Relaxed structures from a DFT study of these cases:
- an O vacancy with added H near the interface of SiO2 on Si(001)
- an O vacancy near the interface of SiO2 on Si(001)

They can include metastable forms and reference structures, such as a clean host or a free molecule. Learned potentials proposed many of the starting structures, and made any amorphous part.

A periodic cell (H6O85Si166, charge +2), relaxed in r2SCAN:
257
Lattice="12.1738 0 0 0 12.1738 0 -0.3008 0.1299 29.8115" pbc="T T T"
O 0.978 8.319 0.009
O 5.981 6.064 0.098
Si 9.384 11.24 0.095
O 3.828 1.39 0.221
Si 2.473 8.946 0.383
Si 2.275 0.935 0.517
O 10.428 10.065 0.473
Si 4.489 5.552 0.609
Si 7.475 6.612 0.645
Si 11.735 7.663 0.611
Si 7.133 10.566 0.606
Si 5.314 1.925 0.672
Si 11.914 3.908 0.715
Si 9.563 3.275 0.877
O 9.912 0.281 1.018
Si 2.335 10.984 1.689
Si 3.532 7.338 1.829
Si 6.132 0.074 1.914
Si 1.12 2.44 1.949
Si 7.215 8.586 1.916
Si 10.914 9.421 1.919
Si 8.423 4.96 2.022
Si 12.114 5.86 1.992
Si 4.831 3.737 2.063
Si 9.675 1.382 2.205
Si 4.192 11.557 3.133
Si 5.343 8.004 3.229
Si 0.526 10.405 3.152
Si 2.934 3.133 3.303
Si 1.777 6.636 3.251
Si 9.048 9.079 3.32
Si 7.818 0.678 3.424
Si 11.588 1.78 3.444
Si 6.655 4.278 3.4
Si 10.253 5.544 3.38
Si 3.566 1.213 4.564
Si 6 6.17 4.643
Si 1.139 8.546 4.55
Si 4.767 9.799 4.626
Si 10.884 3.672 4.701
Si 2.369 4.905 4.725
Si 8.457 10.952 4.668
Si -0.037 12.103 4.718
Si 7.219 2.471 4.784
Si 9.658 7.334 4.76
Si 1.791 0.601 6.01
Si 5.347 1.83 6.02
Si 0.529 4.3 6.048
Si 4.21 5.517 6.034
Si 11.529 7.963 6.014
Si 2.946 9.153 5.968
Si 6.608 10.361 6.005
Si 10.273 11.551 6.042
Si 9.072 3.065 6.08
Si 7.809 6.725 6.058
Si 9.678 1.221 7.403
Si 1.152 2.443 7.369
Si 4.785 3.666 7.387
Si 8.435 4.895 7.419
Si -0.069 6.131 7.396
Si 3.575 7.346 7.377
Si 7.211 8.552 7.411
Si 10.89 9.75 7.418
Si 2.373 10.961 7.381
Si 6.001 12.188 7.379
Si 7.83 0.629 8.736
Si 11.502 1.85 8.744
Si 2.966 3.065 8.739
Si 1.763 6.718 8.745
Si 4.184 11.567 8.745
Si 6.61 4.262 8.761
Si 10.279 5.514 8.752
Si 5.395 7.926 8.766
Si 9.049 9.139 8.768
Si 0.541 10.39 8.753
Si -0.064 0.044 10.117
Si 3.574 1.234 10.095
Si 7.239 2.448 10.119
Si 10.905 3.684 10.108
Si 2.378 4.887 10.107
Si 5.99 6.083 10.133
Si 9.642 7.302 10.132
Si 1.136 8.544 10.086
Si 4.791 9.756 10.116
Si 8.442 10.988 10.102
Si 1.756 0.648 11.481
Si 5.398 1.837 11.451
Si 9.073 3.091 11.464
Si 0.581 4.265 11.472
Si 4.177 5.48 11.52
Si 7.821 6.673 11.507
Si 11.49 7.927 11.452
Si 2.952 9.128 11.451
Si 6.61 10.389 11.464
Si 10.263 11.618 11.453
Si 9.685 1.283 12.819
Si -0.015 6.104 12.79
Si 7.189 8.54 12.787
Si 10.844 9.763 12.767
Si 2.339 10.953 12.778
Si 5.993 12.212 12.833
Si 1.204 2.469 12.888
Si 4.807 3.626 12.855
Si 8.449 4.855 12.906
Si 3.543 7.332 12.853
Si 8.996 9.194 14.125
Si 0.501 10.324 14.114
Si 7.827 0.735 14.154
Si 11.512 1.881 14.194
Si 10.374 5.512 14.161
Si 5.38 7.97 14.186
Si 4.135 11.544 14.153
Si 3.058 2.993 14.302
Si 6.589 4.215 14.276
Si 1.748 6.681 14.262
Si 9.737 7.391 15.417
Si 8.366 11.058 15.435
Si -0.097 12.155 15.446
Si 5.99 6.147 15.493
Si 10.949 3.707 15.579
Si 2.519 4.876 15.613
Si 1.063 8.533 15.56
Si 4.777 9.777 15.566
Si 3.584 1.085 15.66
Si 7.14 2.372 15.737
Si 7.972 6.569 16.666
Si 10.27 11.436 16.737
Si 8.921 3.522 16.808
Si 6.449 10.922 16.804
Si 1.762 0.1 16.871
Si 0.678 4.308 16.927
Si 11.255 8.454 16.905
Si 2.835 9.34 16.863
Si 5.533 1.046 17.03
Si 4.329 5.553 17.032
O 8.319 5.029 17.09
O 10.735 9.949 17.244
O 2.31 10.804 17.353
O 0.375 5.771 17.57
H 4.818 4.316 17.712
H 10.017 0.132 17.915
O 7.892 7.601 17.92
O 1.002 3.332 18.19
O 3.098 8.395 18.184
O 6.936 10.142 18.174
O 1.247 0.753 18.27
O 9.351 3.039 18.308
O 11.356 7.836 18.405
Si 4.191 7.28 18.674
Si 11.702 6.322 18.835
Si 7.078 8.662 18.831
O 10.34 5.473 18.948
O 5.582 8.064 18.946
Si 1.545 2.106 19.1
Si 4.567 1.351 19.23
O 3.162 2.208 19.262
Si 9.649 4.117 19.492
O 4.278 12.018 19.795
O 3.805 6.678 20.147
O 5.595 2.129 20.206
O 8.267 4.496 20.196
O 0.425 6.268 20.155
O 7.874 8.8 20.219
O 0.742 2.06 20.507
O 10.691 3.459 20.494
H 2.112 10.968 20.604
O 6.165 5.736 20.949
O 7.953 1.311 21.009
H 2.492 7.822 21.061
Si 3.437 11.378 21.061
O 10.583 0.911 21.171
Si 11.474 2.271 21.232
O 8.864 11.047 21.237
Si 4.758 6.345 21.448
Si 6.555 1.952 21.499
Si 7.371 4.813 21.488
Si 0.559 6.925 21.63
Si 8.159 9.632 21.585
Si 9.122 0.401 21.67
O 1.802 7.946 21.721
O 4.221 10.109 21.684
O 11.378 7.737 21.948
O 6.813 3.427 22.115
O 3.314 0.352 22.2
O 5.07 7.712 22.233
O 3.998 5.234 22.329
O 6.735 9.83 22.311
O 5.841 1.022 22.624
O 8.225 5.57 22.623
O 9.126 8.84 22.59
Si 5.247 9.277 22.601
O 11.597 2.818 22.746
O 0.686 5.676 22.654
Si 4.321 1.12 23.201
O 3.906 2.675 23.162
Si 10.448 8.154 23.193
O 8.988 0.598 23.273
Si 3.854 4.218 23.582
Si 10.845 3.67 23.93
Si 9.254 5.413 23.874
O 10.016 6.84 24.044
Si 1.046 5.306 24.182
O 11.291 9.128 24.186
O 4.992 9.448 24.2
O 2.419 4.478 24.262
O 11.29 0.32 24.43
Si 9.825 0.985 24.591
O 4.235 0.444 24.677
O 5.022 4.508 24.674
O 10.006 2.576 24.794
O -0.122 4.358 24.793
O 1.181 6.678 25.014
O 1.683 12.011 24.951
O 4.8 7.057 25.137
O 8.397 5.127 25.228
Si 5.434 8.51 25.449
O 7.059 8.478 25.601
Si 0.199 12.185 25.576
Si 4.945 5.618 25.849
Si 11.177 9.376 25.79
Si 3.072 12.285 25.75
O 9.075 0.429 25.89
O 9.584 9.397 26.057
O 11.894 10.77 26.244
Si 1.124 7.388 26.458
O 2.265 8.535 26.502
O 0.297 1.325 26.565
O 11.872 8.151 26.614
Si 8.078 9.251 26.598
O 2.901 1.409 26.719
Si 7.764 5.061 26.698
O 6.288 5.72 26.733
O 3.295 11.023 26.734
O 3.676 5.256 26.767
O 7.465 10.737 26.818
O 4.824 8.99 26.878
O 7.482 3.536 27.154
Si 3.328 9.493 27.241
Si 8.288 12.081 27.17
Si 1.546 1.942 27.433
O 1.735 3.561 27.612
O 1.379 6.224 27.584
O 8.74 5.856 27.736
O 7.277 1.016 27.76
Si 2.465 5.017 27.792
O 8.189 8.466 28.012
Si 7.298 2.507 28.371
O 9.341 11.722 28.351
Si 8.748 7.134 28.754
O 3.029 9.39 28.842
O 1.275 1.23 28.876
H -0.144 4.279 29.125
O 5.905 2.615 29.223
H 6.036 10.478 29.183
O 8.566 2.786 29.337
O 3.145 5.162 29.27
O 10.276 7.395 29.315

A periodic cell (H6O85Si166, charge +1, net moment 1 μB), relaxed in r2SCAN:
257
Lattice="12.1738 0 0 0 12.1738 0 -0.3008 0.1299 29.8115" pbc="T T T"
O 0.976 8.32 0.007
O 5.98 6.064 0.099
Si 9.376 11.241 0.106
O 3.825 1.386 0.216
Si 2.47 8.947 0.397
Si 2.272 0.928 0.529
O 10.427 10.072 0.478
Si 4.489 5.551 0.623
Si 11.735 7.666 0.622
Si 7.128 10.562 0.619
Si 5.307 1.922 0.682
Si 11.915 3.905 0.725
Si 7.472 6.611 0.656
Si 9.565 3.276 0.885
O 9.9 0.289 1.017
Si 2.332 10.982 1.687
Si 3.529 7.337 1.829
Si 6.127 0.075 1.919
Si 7.213 8.583 1.924
Si 10.915 9.422 1.923
Si 1.122 2.435 1.951
Si 8.422 4.96 2.029
Si 12.112 5.861 1.989
Si 4.83 3.735 2.065
Si 9.672 1.385 2.212
Si 4.187 11.556 3.14
Si 5.339 8.003 3.236
Si 0.524 10.408 3.159
Si 2.931 3.134 3.31
Si 1.775 6.635 3.256
Si 9.047 9.082 3.327
Si 7.815 0.68 3.43
Si 11.588 1.778 3.448
Si 6.652 4.278 3.405
Si 10.254 5.546 3.384
Si 1.135 8.544 4.548
Si 3.56 1.214 4.565
Si 5.999 6.171 4.644
Si 4.763 9.798 4.629
Si 10.883 3.672 4.699
Si 2.37 4.908 4.725
Si 8.453 10.953 4.67
Si -0.04 12.103 4.722
Si 7.215 2.473 4.787
Si 9.658 7.335 4.762
Si 1.789 0.602 6.015
Si 5.343 1.828 6.022
Si 0.527 4.3 6.05
Si 4.209 5.519 6.039
Si 11.528 7.964 6.019
Si 2.941 9.151 5.971
Si 6.605 10.361 6.01
Si 10.27 11.551 6.047
Si 9.071 3.066 6.082
Si 7.808 6.726 6.061
Si 9.677 1.221 7.403
Si 1.15 2.445 7.371
Si 4.784 3.667 7.386
Si 8.434 4.896 7.42
Si -0.069 6.13 7.396
Si 3.573 7.346 7.379
Si 7.21 8.551 7.413
Si 10.887 9.749 7.421
Si 2.369 10.96 7.382
Si 5.997 12.187 7.381
Si 7.829 0.629 8.738
Si 11.502 1.85 8.746
Si 2.964 3.068 8.741
Si 1.76 6.72 8.749
Si 4.181 11.565 8.748
Si 6.607 4.263 8.763
Si 10.277 5.515 8.754
Si 5.393 7.928 8.769
Si 9.048 9.138 8.772
Si 0.539 10.389 8.756
Si -0.066 0.044 10.12
Si 3.571 1.235 10.094
Si 7.237 2.448 10.12
Si 10.904 3.685 10.11
Si 2.377 4.89 10.111
Si 5.989 6.084 10.136
Si 9.642 7.301 10.138
Si 1.133 8.545 10.092
Si 4.789 9.756 10.12
Si 8.44 10.987 10.106
Si 1.756 0.648 11.483
Si 5.395 1.835 11.452
Si 9.07 3.092 11.467
Si 0.577 4.267 11.475
Si 4.174 5.483 11.525
Si 7.817 6.673 11.51
Si 11.489 7.927 11.458
Si 2.952 9.128 11.454
Si 6.61 10.386 11.468
Si 10.263 11.615 11.458
Si 9.683 1.283 12.821
Si -0.018 6.104 12.8
Si 7.189 8.54 12.795
Si 10.842 9.762 12.778
Si 2.337 10.952 12.781
Si 5.991 12.21 12.835
Si 1.201 2.469 12.89
Si 4.806 3.626 12.856
Si 8.448 4.856 12.912
Si 3.54 7.335 12.862
Si 8.994 9.19 14.129
Si 0.505 10.322 14.116
Si 7.827 0.733 14.156
Si 11.51 1.88 14.198
Si 10.368 5.514 14.164
Si 5.379 7.971 14.187
Si 4.137 11.543 14.155
Si 3.055 2.995 14.302
Si 6.584 4.216 14.278
Si 1.745 6.685 14.265
Si 9.734 7.389 15.432
Si 8.367 11.058 15.44
Si -0.096 12.152 15.449
Si 5.989 6.15 15.499
Si 10.945 3.706 15.582
Si 2.513 4.876 15.616
Si 1.063 8.535 15.573
Si 4.777 9.775 15.574
Si 3.581 1.086 15.66
Si 7.14 2.372 15.737
Si 7.967 6.566 16.665
Si 10.272 11.432 16.737
Si 8.918 3.522 16.809
Si 6.45 10.918 16.803
Si 1.762 0.098 16.871
Si 0.674 4.304 16.925
Si 11.257 8.453 16.903
Si 2.837 9.342 16.861
Si 5.532 1.043 17.027
Si 4.323 5.554 17.03
O 8.315 5.026 17.104
O 10.732 9.947 17.256
O 2.313 10.806 17.362
O 0.373 5.766 17.577
H 4.812 4.324 17.722
H 10.02 0.132 17.913
O 7.887 7.594 17.928
O 0.999 3.331 18.194
O 3.097 8.4 18.191
O 6.932 10.14 18.18
O 1.246 0.75 18.275
O 9.348 3.039 18.313
O 11.36 7.837 18.41
Si 4.187 7.281 18.672
Si 11.699 6.323 18.835
Si 7.074 8.658 18.831
O 10.336 5.477 18.959
O 5.579 8.061 18.959
Si 1.543 2.105 19.099
Si 4.567 1.352 19.224
O 3.16 2.206 19.27
Si 9.644 4.118 19.492
O 4.283 12.021 19.801
O 3.799 6.676 20.148
O 5.592 2.13 20.208
O 8.265 4.494 20.205
O 0.419 6.265 20.16
O 7.869 8.797 20.224
O 0.738 2.059 20.509
O 10.684 3.458 20.498
H 2.114 10.969 20.603
O 7.95 1.31 21.018
O 6.161 5.734 20.955
H 2.488 7.813 21.056
Si 3.438 11.38 21.061
O 10.58 0.91 21.177
Si 11.471 2.272 21.231
O 8.86 11.045 21.241
Si 4.752 6.346 21.447
Si 6.549 1.952 21.501
Si 7.367 4.811 21.493
Si 0.556 6.922 21.631
Si 8.155 9.629 21.586
Si 9.119 0.399 21.675
O 1.804 7.938 21.723
O 4.221 10.113 21.689
O 11.378 7.739 21.955
O 6.807 3.426 22.12
O 3.308 0.351 22.204
O 5.066 7.712 22.235
O 3.992 5.235 22.331
O 6.734 9.827 22.317
O 5.836 1.022 22.627
O 8.217 5.568 22.632
O 9.125 8.839 22.592
Si 5.244 9.276 22.604
O 11.595 2.818 22.748
O 0.681 5.675 22.66
Si 4.315 1.12 23.204
O 3.901 2.675 23.165
Si 10.445 8.154 23.197
O 8.987 0.591 23.279
Si 3.85 4.22 23.584
Si 10.842 3.669 23.931
Si 9.249 5.411 23.88
O 10.012 6.839 24.046
Si 1.042 5.306 24.187
O 11.286 9.127 24.192
O 4.989 9.447 24.203
O 2.414 4.477 24.264
O 11.289 0.32 24.435
Si 9.824 0.982 24.596
O 4.23 0.444 24.679
O 5.018 4.509 24.675
O 10.001 2.574 24.794
O -0.127 4.357 24.796
O 1.177 6.677 25.019
O 1.679 12.008 24.956
O 4.796 7.057 25.138
O 8.398 5.124 25.236
Si 5.431 8.509 25.454
O 7.056 8.479 25.605
Si 0.197 12.184 25.583
Si 11.172 9.374 25.797
Si 3.069 12.282 25.756
O 9.077 0.427 25.896
Si 4.941 5.618 25.852
O 9.579 9.394 26.062
O 11.889 10.769 26.248
Si 1.123 7.386 26.465
O 2.263 8.533 26.505
O 0.297 1.324 26.571
O 11.87 8.148 26.617
Si 8.073 9.252 26.607
O 2.898 1.406 26.723
Si 7.762 5.064 26.709
O 6.286 5.724 26.731
O 3.294 11.018 26.735
O 3.672 5.254 26.766
O 7.461 10.739 26.816
O 4.82 8.988 26.882
O 7.476 3.541 27.164
Si 8.284 12.082 27.178
Si 3.325 9.49 27.251
Si 1.546 1.938 27.446
O 1.737 3.557 27.616
O 1.378 6.219 27.587
O 8.737 5.864 27.74
O 7.275 1.022 27.757
Si 2.466 5.014 27.801
O 8.182 8.467 28.018
Si 7.294 2.509 28.383
O 9.333 11.719 28.357
Si 8.745 7.139 28.769
O 3.026 9.389 28.847
O 1.273 1.221 28.882
H -0.151 4.275 29.131
O 5.901 2.611 29.229
H 6.036 10.476 29.191
O 8.565 2.787 29.341
O 3.15 5.16 29.272
O 10.274 7.403 29.317

A periodic cell (H6O85Si166, charge +2), relaxed in HSE06:
257
Lattice="12.1738 0 0 0 12.1738 0 -0.3008 0.1299 29.8115" pbc="T T T"
Si 9.313 11.223 0.093
O 6.001 6.133 0.151
O 3.81 1.382 0.261
Si 2.492 8.933 0.355
O 10.414 10.122 0.486
Si 11.737 7.692 0.615
Si 2.279 0.909 0.666
Si 5.297 1.908 0.721
Si 11.902 3.892 0.746
Si 4.519 5.603 0.683
Si 7.091 10.56 0.667
Si 7.46 6.681 0.773
O 9.808 0.362 0.869
Si 9.54 3.282 0.857
Si 2.357 10.945 1.697
Si 3.524 7.367 1.848
Si 10.918 9.439 1.919
Si 6.113 0.08 1.958
Si 1.118 2.449 2.005
Si 8.426 4.966 2.039
Si 12.101 5.875 1.966
Si 7.197 8.628 2.017
Si 4.838 3.748 2.065
Si 9.652 1.382 2.159
Si 0.533 10.397 3.169
Si 4.184 11.55 3.177
Si 2.939 3.159 3.334
Si 1.761 6.647 3.26
Si 5.314 8.028 3.29
Si 7.83 0.682 3.433
Si 11.559 1.761 3.435
Si 6.653 4.291 3.417
Si 10.261 5.552 3.386
Si 9.069 9.105 3.359
Si 3.553 1.226 4.571
Si 1.129 8.543 4.559
Si 10.879 3.668 4.685
Si 2.377 4.933 4.732
Si 5.999 6.182 4.658
Si 4.756 9.816 4.677
Si 8.461 10.97 4.691
Si -0.041 12.104 4.718
Si 7.222 2.482 4.784
Si 9.665 7.337 4.77
Si 1.782 0.615 6.019
Si 5.347 1.839 6.02
Si 0.527 4.303 6.04
Si 11.529 7.969 6.034
Si 2.927 9.161 5.997
Si 6.611 10.379 6.033
Si 9.073 3.081 6.081
Si 4.209 5.54 6.055
Si 7.81 6.743 6.069
Si 10.278 11.562 6.06
Si 5.996 0.036 7.389
Si 9.682 1.24 7.401
Si 1.151 2.461 7.369
Si 4.787 3.681 7.385
Si 8.438 4.909 7.418
Si -0.064 6.13 7.395
Si 3.576 7.362 7.397
Si 7.218 8.567 7.422
Si 10.886 9.759 7.428
Si 2.355 10.976 7.392
Si 7.835 0.654 8.739
Si 11.503 1.869 8.746
Si 2.966 3.083 8.741
Si 6.61 4.281 8.761
Si 10.279 5.526 8.753
Si 1.759 6.728 8.756
Si 5.4 7.951 8.78
Si 9.052 9.154 8.783
Si 0.531 10.402 8.77
Si 4.176 11.587 8.751
Si -0.071 0.068 10.122
Si 3.566 1.256 10.1
Si 7.244 2.472 10.12
Si 10.906 3.699 10.111
Si 2.383 4.902 10.117
Si 5.999 6.102 10.137
Si 9.647 7.311 10.137
Si 1.125 8.553 10.098
Si 4.798 9.786 10.12
Si 8.448 11.014 10.103
Si 5.401 1.856 11.448
Si 2.955 9.158 11.434
Si 1.744 0.679 11.489
Si 9.074 3.112 11.475
Si 0.575 4.283 11.475
Si 4.182 5.503 11.521
Si 7.83 6.684 11.511
Si 11.48 7.93 11.466
Si 6.626 10.419 11.465
Si 10.265 11.647 11.463
Si 6.02 0.073 12.838
Si 9.689 1.314 12.841
Si -0.036 6.099 12.815
Si 3.539 7.368 12.834
Si 7.208 8.565 12.777
Si 10.841 9.784 12.763
Si 2.342 10.98 12.766
Si 1.181 2.499 12.908
Si 4.815 3.645 12.853
Si 8.46 4.872 12.927
Si 5.384 8 14.135
Si 9.004 9.221 14.115
Si 0.509 10.339 14.082
Si 4.158 11.576 14.12
Si 7.846 0.773 14.194
Si 11.494 1.923 14.247
Si 10.364 5.505 14.214
Si 1.742 6.722 14.224
Si 3.051 3.032 14.288
Si 6.594 4.224 14.279
Si 5.978 6.175 15.443
Si 9.747 7.425 15.423
Si -0.08 12.16 15.422
Si 1.062 8.559 15.546
Si 4.786 9.799 15.524
Si 8.383 11.078 15.454
Si 3.618 1.123 15.622
Si 2.501 4.932 15.577
Si 10.91 3.717 15.712
Si 7.178 2.427 15.796
Si 7.937 6.633 16.585
Si 10.305 11.442 16.726
Si 1.823 0.092 16.777
Si 2.854 9.348 16.797
Si 6.429 10.956 16.767
Si 0.702 4.349 16.923
Si 11.274 8.476 16.892
Si 5.559 1.08 17.012
Si 8.868 3.622 17.019
Si 4.318 5.58 16.973
O 8.298 5.145 17.155
O 10.755 9.966 17.272
O 2.363 10.816 17.311
H 4.8 4.354 17.678
O 0.381 5.743 17.699
O 7.799 7.7 17.81
H 10.065 0.157 17.897
O 1.171 3.347 18.126
O 3.086 8.418 18.147
O 1.365 0.756 18.193
O 6.793 10.188 18.192
O 11.396 7.874 18.414
O 9.071 3.29 18.636
Si 4.136 7.273 18.628
Si 6.98 8.688 18.756
Si 11.717 6.386 18.901
Si 1.674 2.101 18.991
O 5.526 8.037 19.007
O 10.348 5.576 19.149
Si 4.7 1.399 19.254
O 3.263 2.198 19.313
Si 9.628 4.293 19.785
O 4.446 12.077 19.896
O 3.696 6.629 20.084
O 7.852 8.8 20.123
O 0.781 2 20.345
O 5.697 2.194 20.29
O 0.427 6.384 20.252
H 2.157 11.132 20.527
O 10.737 3.47 20.611
O 8.544 4.859 20.855
O 6.059 5.719 20.876
O 8.612 11.227 20.925
Si 3.489 11.438 21.045
O 10.583 0.881 21.076
Si 11.556 2.19 21.083
O 8.05 1.59 21.331
Si 4.636 6.33 21.363
Si 8.078 9.766 21.374
H 2.082 8.277 21.508
Si 9.118 0.421 21.582
Si 6.564 2.144 21.647
O 4.105 10.071 21.675
Si 7.237 5.072 21.752
Si 0.404 6.83 21.784
O 11.18 7.605 22.055
O 1.679 7.735 22.187
O 4.999 7.692 22.152
O 6.673 9.848 22.164
O 3.376 0.31 22.278
O 6.744 3.627 22.294
O 3.96 5.25 22.365
O 9.173 9.211 22.422
Si 5.215 9.244 22.476
O -0.221 2.512 22.634
O 5.862 1.183 22.762
O 0.39 5.53 22.754
O 7.473 6.122 23.028
Si 10.315 8.368 23.146
O 9.196 0.165 23.216
O 3.783 2.679 23.15
Si 4.313 1.165 23.259
Si 3.758 4.215 23.583
Si 11.307 2.743 24.049
O 9.536 7.311 24.142
O 11.289 9.252 24.103
O 5.104 9.366 24.113
O 9.682 2.616 24.21
O 2.304 4.465 24.234
Si 0.861 5.136 24.234
Si 8.11 6.661 24.389
Si 9.589 1.002 24.499
O 11.33 1.046 24.64
O 4.217 0.513 24.749
O -0.189 3.97 24.797
O 4.87 4.401 24.761
O 4.935 6.907 25.042
O 1.644 12.18 25.018
O 0.836 6.452 25.153
O 7.237 8.161 25.326
Si 5.459 8.383 25.317
O 8.123 5.512 25.476
Si 0.216 0.254 25.697
Si 11.216 9.495 25.705
Si 3.08 0.111 25.82
O 8.991 0.46 25.845
Si 4.816 5.533 25.908
O 9.638 9.386 26.016
O 11.691 11.025 26.047
O 2.406 8.315 26.375
Si 1.102 7.343 26.48
Si 8.149 9.153 26.505
O -0.153 8.389 26.557
O 7.446 10.612 26.572
O 3.272 10.873 26.578
O 0.346 1.467 26.741
O 3.439 5.401 26.686
O 4.923 8.911 26.741
O 2.932 1.31 26.901
Si 7.558 5.06 26.945
O 6.03 5.593 26.965
O 7.42 3.471 27.121
Si 8.188 11.985 27.116
Si 3.379 9.361 27.158
Si 1.636 1.958 27.648
O 7.224 0.953 27.686
O 1.814 3.572 27.729
O 1.266 6.255 27.688
O 8.129 8.313 27.846
Si 2.411 5.09 27.891
O 8.562 5.746 27.998
O 9.206 11.553 28.275
Si 7.257 2.437 28.376
O 3.035 9.289 28.733
Si 8.706 7.141 28.873
O 1.265 1.202 29.009
H -0.164 4.243 29.147
O 5.872 2.523 29.204
H 6.021 10.444 29.224
O 8.529 2.782 29.294
O 3.213 5.269 29.263
O 10.257 7.459 29.274
O 0.679 8.469 29.784
